Relaxed structures from a DFT study of Si at the Σ27 (115)[1-10] symmetric tilt grain boundary in fcc Cu

They can include metastable forms and reference structures, such as a clean host or a free molecule. Learned potentials proposed many of the starting structures, and made any amorphous part.

A slab (Cu215Si), relaxed in r2SCAN with the first 30 atoms held:
216
Lattice="7.5851 0 0 0 13.1378 0 0 0 37.52" pbc="T T F"
Cu 1.266 6.223 17.369
Cu 3.794 6.223 17.369
Cu 6.323 6.223 17.369
Cu 1.266 12.188 17.697
Cu 3.794 12.188 17.697
Cu 6.323 12.188 17.697
Cu 0.002 4.132 17.846
Cu 2.53 4.132 17.846
Cu 5.058 4.132 17.846
Cu 1.266 9.626 17.923
Cu 3.794 9.626 17.923
Cu 6.323 9.626 17.923
Cu 0.002 1.092 18.563
Cu 2.53 1.092 18.563
Cu 5.058 1.092 18.563
Cu 0.002 7.661 18.952
Cu 2.53 7.661 18.952
Cu 5.058 7.661 18.952
Cu 1.266 3.057 19.593
Cu 3.794 3.057 19.593
Cu 6.323 3.057 19.593
Cu 0.002 10.701 19.669
Cu 2.53 10.701 19.669
Cu 5.058 10.701 19.669
Cu 1.266 5.619 19.819
Cu 3.794 5.619 19.819
Cu 6.323 5.619 19.819
Cu 1.266 12.792 20.146
Cu 3.794 12.792 20.146
Cu 6.323 12.792 20.146
Cu 2.512 5.336 6.494
Cu 5.04 5.336 6.494
Cu 7.568 5.336 6.494
Cu 1.251 9.743 7.046
Cu 3.779 9.744 7.046
Cu 6.308 9.743 7.046
Cu 2.514 2.807 7.16
Cu 5.042 2.807 7.16
Cu 7.571 2.807 7.159
Cu 1.254 0.559 7.466
Cu 3.783 0.559 7.465
Cu 6.311 0.559 7.465
Cu 1.249 7.218 7.537
Cu 3.778 7.219 7.537
Cu 6.306 7.218 7.537
Cu 2.514 11.551 8.201
Cu 5.043 11.551 8.201
Cu 7.571 11.551 8.2
Cu 1.248 4.644 8.417
Cu 3.777 4.643 8.417
Cu 6.305 4.644 8.417
Cu 2.516 8.922 8.934
Cu 5.044 8.922 8.934
Cu 7.572 8.922 8.934
Cu 1.248 2.261 9.214
Cu 3.776 2.261 9.214
Cu 6.305 2.261 9.214
Cu 2.515 6.474 9.624
Cu 5.043 6.474 9.624
Cu 7.572 6.474 9.625
Cu 1.25 13.013 9.818
Cu 3.778 13.013 9.817
Cu 6.307 13.013 9.818
Cu 1.255 10.633 10.333
Cu 3.784 10.633 10.333
Cu 6.312 10.633 10.333
Cu 2.515 4.001 10.49
Cu 5.043 4.001 10.49
Cu 7.572 4.001 10.49
Cu 1.255 8.224 10.974
Cu 3.784 8.224 10.974
Cu 6.312 8.224 10.973
Cu 2.517 1.517 11.253
Cu 5.045 1.517 11.253
Cu 7.574 1.517 11.253
Cu 1.257 5.775 11.681
Cu 3.786 5.775 11.68
Cu 6.314 5.775 11.681
Cu 2.521 12.274 11.887
Cu 5.049 12.274 11.887
Cu 7.577 12.274 11.888
Cu 2.525 9.914 12.442
Cu 5.054 9.914 12.442
Cu 7.582 9.914 12.442
Cu 1.259 3.222 12.521
Cu 3.787 3.222 12.522
Cu 6.315 3.222 12.521
Cu 2.526 7.496 12.996
Cu 5.055 7.496 12.996
Cu 7.583 7.495 12.996
Cu 1.256 0.789 13.368
Cu 3.785 0.789 13.367
Cu 6.314 0.789 13.367
Cu -0.001 4.985 13.67
Cu 2.528 4.985 13.67
Cu 5.056 4.985 13.67
Cu 1.263 11.583 14.012
Cu 3.791 11.583 14.012
Cu 6.319 11.583 14.011
Cu 1.266 9.148 14.481
Cu 3.795 9.148 14.48
Cu 6.323 9.148 14.481
Cu 2.526 2.526 14.6
Cu 5.054 2.526 14.6
Cu 7.583 2.526 14.598
Cu 1.268 6.678 14.953
Cu 3.796 6.678 14.953
Cu 6.325 6.678 14.953
Cu 2.523 0.13 15.626
Cu 5.052 0.13 15.626
Cu 7.58 0.129 15.626
Cu 1.265 4.364 15.723
Cu 3.794 4.364 15.724
Cu 6.322 4.363 15.724
Cu 0.001 10.745 16.029
Cu 2.53 10.745 16.03
Cu 5.058 10.745 16.031
Cu 0.006 8.187 16.425
Cu 2.534 8.187 16.424
Cu 5.063 8.187 16.424
Cu 1.262 2.1 16.736
Cu 3.791 2.101 16.738
Cu 6.32 2.1 16.737
Cu 1.262 8.668 20.779
Cu 3.792 8.667 20.783
Cu 6.32 8.668 20.778
Cu 0.006 1.618 21.092
Cu 2.535 1.619 21.091
Cu 5.063 1.619 21.091
Cu 0.001 4.176 21.487
Cu 2.53 4.176 21.489
Cu 5.057 4.177 21.489
Cu 1.266 10.932 21.791
Cu 3.794 10.933 21.79
Cu 6.323 10.933 21.791
Cu 2.524 6.696 21.887
Cu 5.052 6.696 21.887
Cu 7.581 6.696 21.89
Cu 1.27 0.11 22.562
Cu 3.797 0.11 22.562
Cu 6.325 0.11 22.562
Cu 2.525 9.094 22.915
Cu 5.056 9.095 22.915
Cu 7.583 9.093 22.915
Cu 1.266 2.58 23.036
Cu 3.794 2.578 23.039
Cu 6.323 2.579 23.036
Cu 1.262 5.011 23.509
Cu 3.79 5.011 23.512
Cu 6.317 5.011 23.508
Cu 0 11.553 23.844
Cu 2.528 11.553 23.845
Cu 5.057 11.554 23.845
Cu 1.261 7.353 24.143
Cu 3.786 7.354 24.141
Cu 6.311 7.353 24.143
Cu 2.525 0.93 24.521
Cu 5.056 0.929 24.52
Cu 7.584 0.927 24.52
Cu 1.26 9.786 24.992
Cu 3.788 9.786 24.982
Cu 6.315 9.786 24.992
Cu 2.526 3.35 25.08
Cu 5.054 3.348 25.081
Cu 7.582 3.344 25.078
Cu 2.521 5.71 25.638
Cu 5.048 5.709 25.639
Cu 7.577 5.7 25.632
Cu 1.261 12.346 25.835
Cu 6.314 12.347 25.835
Cu 3.787 12.355 25.829
Cu 7.575 8.074 26.243
Cu 2.523 8.09 26.267
Cu 5.04 8.089 26.266
Cu 1.256 1.658 26.544
Cu 3.783 1.66 26.545
Cu 6.312 1.66 26.543
Cu 2.529 10.573 27.009
Cu 5.034 10.574 27.009
Cu 7.574 10.576 27.006
Cu 1.254 4.065 27.193
Cu 3.783 4.071 27.197
Cu 6.312 4.065 27.192
Cu 1.247 6.447 27.707
Cu 6.306 6.446 27.706
Cu 3.778 6.456 27.718
Cu 2.517 13.045 27.893
Cu 5.043 13.044 27.892
Cu 7.572 13.05 27.884
Cu 1.244 8.842 28.276
Cu 3.781 8.842 28.328
Cu 6.317 8.843 28.276
Cu 2.514 2.349 28.587
Cu 5.047 2.347 28.587
Cu 7.573 2.345 28.586
Cu 1.253 11.216 29.069
Cu 3.776 11.21 29.098
Cu 6.3 11.216 29.07
Cu 2.511 4.999 29.334
Cu 5.048 4.997 29.333
Cu 7.573 4.987 29.33
Cu 1.233 0.616 29.985
Cu 6.321 0.616 29.985
Cu 3.777 0.655 29.98
Cu 1.255 7.149 30.063
Cu 3.789 7.143 30.066
Cu 6.325 7.151 30.061
Si 7.573 9.32 30.348
Cu 2.478 9.394 30.382
Cu 5.084 9.393 30.381
Cu 1.252 3.166 30.47
Cu 3.78 3.184 30.467
Cu 6.308 3.165 30.472
Cu 7.569 11.751 31.026
Cu 2.523 11.913 31.022
Cu 5.031 11.913 31.022
